The titanium interstitial (Ti_i) in t-hafnium(IV) oxide was studied in G₀W₀@r²SCAN + r²SCAN relaxation energies (remark: a lower state may be missing; less sure for a partly filled d or f shell; a charge may not be stable; the host's gap may be too narrow; not converged with the cell's size; not checked against measurements), where its (4+/3+) transition level above the valence band equals 3.57 eV.